DFT results

With r2SCAN, we obtain for As4BaCsIr4 in No. 123 a K0 of 72 GPa.